First-principles data

V_O–F complex near the a-SiO<sub>2</sub>/a-InGaZnO<sub>4</sub> interface, a-SiO<sub>2</sub> side of interface 1, d = 0.3 Å / DFT-HSE06 (remark: one site in one model; a nearby site is lower; a lower state of another sort isn't counted; includes a wider rearrangement of the stack; not checked against measurements) / E<sub>b</sub> (positive if bound) vs. interstitial F 3.8 Å into amorphous SiO<sub>2</sub>, E<sub>F</sub> at the valence band maximum of amorphous InGaZnO<sub>4</sub> 1.94 eV